Formula	System	Functional	Result
gaseous ZrCpCl3	-	PBE0-D3(BJ)	shortest centre–ligand Zr–C bond length 2.486 Å; upper end of the range of central Zr to ligand C distances 2.494 Å; distance from the central Zr to the ligand Cl atom 2.355 Å; intrinsic atomic orbital (IAO) charge of the central Zr atom 1.26 e; central-atom Zr charge from Bader charge analysis 2.28 e
gaseous ZrCp(NMe2)⁺	doublet, rearranged, cation of: (cyclopentadienyl)(dimethylamido)zirconium	ωB97X-D3(BJ)	smallest Zr–C separation 2.416 Å; distance between the zirconium and nitrogen atoms 1.963 Å
gaseous Zr(MeCp)(OEt)3	-	PBE0-D3(BJ)	shortest centre–ligand Zr–C bond length 2.532 Å; upper end of the range of central Zr to ligand C distances 2.560 Å; distance from the central Zr to the ligand O atom 1.934 Å; intrinsic atomic orbital (IAO) charge of the central Zr atom 1.51 e; central-atom Zr charge from Bader charge analysis 2.50 e
gaseous ZrCp(OiPr)3	-	PBE0-D3(BJ)	shortest centre–ligand Zr–C bond length 2.535 Å; upper end of the range of central Zr to ligand C distances 2.552 Å; distance from the central Zr to the ligand O atom 1.932 Å; intrinsic atomic orbital (IAO) charge of the central Zr atom 1.51 e; central-atom Zr charge from Bader charge analysis 2.51 e
gaseous ZrCp2Cl	name: chlorobis(cyclopentadienyl)zirconium	ωB97X-D3(BJ)	smallest zirconium–carbon internuclear separation (central atom to ligand) 2.462 Å; longest Zr–C distance from the central atom to a ligand 2.503 Å; distance between the zirconium and chlorine atoms 2.417 Å; Cl–Zr–Ct angle (Ct = cyclopentadienyl centroid) 112 deg; ∠(Cp_cent–Zr–Cp_cent) 136 deg